Simulation summary

compound  symmetry  system  theory  remark  overall reaction energy per atom removed [eV]
LaCl₃ in its bulk form  P63/m  etch reaction LaCl3(s) + pyridine(g) → LaCl3(py)(g) (py = pyridine)  HSE06-D3(BJ)//r2SCAN+rVV10  only r2SCAN+rVV10 has a lab check's verdict  2.24
bulk AlF3  R-3c  etch reaction AlF3(s) + 2 HCOOH(g) → AlF(HCOO)2(g) + 2 HF(g)  r2SCAN+rVV10  -  3.20
bare (10-10) face of hexagonal wurtzite ZnO  -  reaction Zn* + 2 HCl(g) + 2 NH3(g) → Zn vacancy holding 2 H + ZnCl2(NH3)2(g) at a top Zn atom (originally bonded to 3 O), lateral cell area of 1.34 nm²  r2SCAN+rVV10  not checked against measurements  -2.99
chlorinated (-111) facet of m-HfO₂ carrying 9.2 Cl per square nanometre  -  reaction Hf* + 4 Cl* + N2H4(g) → Hf vacancy + HfCl4(N2H4)(g) at a top Hf atom (originally bonded to 4 O and 3 Cl), lateral cell area of 1.31 nm²  RPBE//r2SCAN+rVV10  not checked against measurements; includes the strain of a crowded layer; may include a rearrangement of the surface  -3.06
GaF₃(01-12) + 1 GaF₃ unit  -  reaction Ga* + 3 F* + CH4(g) → GaF2(CH3)(g) + HF(g) at the added Ga atom (originally bonded to 6 F), lateral cell area of 2.01 nm²  rev-vdW-DF2//r2SCAN+rVV10  r2SCAN+rVV10 missed its lab check on which materials etch  2.62
amorphous HfF4  -  reaction Hf* + 4 F* + 2 CO(g) → Hf vacancy + HfF4(CO)2(g) at a top Hf atom (originally bonded to 6 F), 1.39 nm² cell  ωB97M-V//r2SCAN+rVV10  not checked against measurements; one site of one small amorphous model  2.49
non-crystalline Al₂O₃ with 7.2 F atoms per square nanometre  -  reaction Al* + 3 F* + HNMe2(g) → Al vacancy + AlF2(NMe2)(g) + HF(g) at a top Al atom (originally bonded to 2 O and 2 F), lateral cell area of 1.11 nm²  ωB97M-V//r2SCAN+rVV10  r2SCAN+rVV10 missed its lab check on which materials etch; one patch of a glass that a learned potential made; the surface is metastable, as it has a lower form  4.02
ZnF₂(110) surface  -  reaction Zn* + 2 F* + 2 Si(CH3)3(OCH3)(g) → Zn vacancy + Zn(OCH3)2(g) + 2 SiF(CH3)3(g) at a top Zn atom (originally bonded to 5 F), lateral cell area of 1.65 nm²  HSE06-D3(BJ)//r2SCAN+rVV10  r2SCAN+rVV10 missed its lab check on which materials etch  3.34
LaF₃ in its bulk form  P-3c1  etch reaction LaF3(s) + H(Me2amd)(g) → LaF2(Me2amd)(g) + HF(g) (Me2amd = N,N'-dimethylacetamidinate)  rev-vdW-DF2//r2SCAN+rVV10  only r2SCAN+rVV10 has a lab check's verdict  4.34
bulk ZnCl2  Pna21  etch reaction ZnCl2(s) + 2 HNMe2(g) → Zn(NMe2)2(g) + 2 HCl(g)  rev-vdW-DF2//r2SCAN+rVV10  only r2SCAN+rVV10 has a lab check's verdict  3.66
In₂O₃ in its bulk form  Ia-3  etch reaction 1/2 In2O3(s) + 3 HCl(g) + pyridine(g) → InCl3(py)(g) + 1.5 H2O(g) (py = pyridine)  RPBE//r2SCAN+rVV10  only r2SCAN+rVV10 has a lab check's verdict  -2.20
MgCl₂(10-14) surface  -  reaction Mg* + 2 Cl* + C2H6(g) → Mg vacancy + MgCl(C2H5)(g) + HCl(g) at a top Mg atom (originally bonded to 5 Cl), lateral cell area of 1.56 nm²  ωB97M-V//r2SCAN+rVV10  r2SCAN+rVV10 missed its lab check on which materials etch  5.73
fluorinated rutile SnO2(110), with 9.3 F per nm²  -  reaction Sn* + 4 F* + 4 CH4(g) → Sn vacancy + Sn(CH3)4(g) + 4 HF(g) at a top Sn atom (originally bonded to 5 O and 1 F), 1.29 nm² cell  HSE06-D3(BJ)//r2SCAN+rVV10  r2SCAN+rVV10 missed its lab check on which materials etch; sensitive to the slab's thickness; the last uptake includes an O atom's return to its site  8.44
bulk Y2O3  Ia-3  etch reaction 1/2 Y2O3(s) + 3 Hhfac(g) → Y(hfac)3(g) + 1.5 H2O(g)  r2SCAN+rVV10  -  -0.70
InF₃(01-12) surface  -  reaction In* + 3 F* + 3 SiH4(g) → In vacancy + InH3(g) + 3 SiH3F(g) at a top In atom (originally bonded to 6 F), lateral cell area of 1.17 nm²  RPBE//r2SCAN+rVV10  r2SCAN+rVV10 missed its lab check on which materials etch  1.57
CoCl₂(10-14) surface  -  reaction Co* + 2 Cl* + 2 HCOOH(g) → Co vacancy + Co(HCOO)2(g) + 2 HCl(g) at a top Co atom (originally bonded to 5 Cl), lateral cell area of 1.49 nm²  r2SCAN+rVV10  this method missed its lab check on which materials etch  3.21
fluorine-terminated m-HfO₂(-111) with a F surface density of 18.3 nm⁻²  -  reaction Hf* + 4 F* + 3 Zn(C2H5)2(g) → Hf vacancy + HfF(C2H5)3(g) + 3 ZnF(C2H5)(g) at a top Hf atom (originally bonded to already come out onto the surface, 6.3 Å from its site, and has 6 F), reconstructed surface, 1.31 nm² cell  rev-vdW-DF2//r2SCAN+rVV10  r2SCAN+rVV10 missed its lab check on which materials etch; the surface has many rebuilt forms, and lower ones may exist; the surface is metastable, as it has a lower form  5.73
bare (010) surface of β-Ga₂O₃  -  reaction Ga* + 3 HCl(g) + 2 CO(g) → Ga vacancy holding 3 H + GaCl3(CO)2(g) at a top Ga atom (originally bonded to 3 O), lateral cell area of 1.37 nm²  RPBE//r2SCAN+rVV10  not checked against measurements; the surface is metastable, as it has a lower form  -4.07
(-111)-oriented β-ZrF₄ surface  -  reaction Zr* + 4 F* + 4 CH4(g) → Zr vacancy + Zr(CH3)4(g) + 4 HF(g) at a top Zr atom (originally bonded to 6 F), lateral cell area of 1.80 nm²  r2SCAN+rVV10  this method missed its lab check on which materials etch  12.75
(100)-oriented β-ZrF₄ surface  -  reaction Zr* + 4 F* + 4 SiH4(g) → Zr vacancy + ZrH4(g) + 4 SiH3F(g) at a top Zr atom (originally bonded to 6 F), lateral cell area of 1.54 nm²  HSE06-D3(BJ)//r2SCAN+rVV10  r2SCAN+rVV10 missed its lab check on which materials etch  8.04
Cu(111) + adatom  -  reaction Cu* + HCl(g) + PF3(g) → CuCl(PF3)(g) + 0.5 H2(g) at the added Cu atom (originally bonded to 3 Cu), lateral cell area of 1.37 nm²  r2SCAN+rVV10  not checked against measurements  -0.57
CaF2(111)  -  reaction Ca* + 2 F* + 2 Hhfac(g) → Ca vacancy + Ca(hfac)2(g) + 2 HF(g) at a top Ca atom (originally bonded to 7 F), 1.52 nm² cell  ωB97M-V//r2SCAN+rVV10  r2SCAN+rVV10 missed its lab check on which materials etch  4.86
NiF2(110)  -  reaction Ni* + 2 F* + 2 Sn(acac)2(g) → Ni vacancy + Ni(acac)2(g) + 2 SnF(acac)(g) at a top Ni atom (originally bonded to 5 F), 1.20 nm² cell  HSE06-D3(BJ)//r2SCAN+rVV10  r2SCAN+rVV10 missed its lab check on which materials etch; another spin state is close in energy  3.20
MgF2(110)  -  reaction Mg* + 2 F* + 2 HCOOH(g) → Mg vacancy + Mg(HCOO)2(g) + 2 HF(g) at a top Mg atom (originally bonded to 5 F), 1.58 nm² cell  rev-vdW-DF2//r2SCAN+rVV10  r2SCAN+rVV10 missed its lab check on which materials etch  4.70
bare (0001) surface of hexagonal La₂O₃  -  reaction La* + 3 HCl(g) + PEt3(g) → La vacancy holding 3 H + LaCl3(PEt3)(g) at a top La atom (originally bonded to 6 O), lateral cell area of 1.20 nm²  rev-vdW-DF2//r2SCAN+rVV10  not checked against measurements  -2.14
LiF in its bulk form  Fm-3m  etch reaction LiF(s) + NH3(g) → LiF(NH3)(g)  r2SCAN+rVV10  -  2.17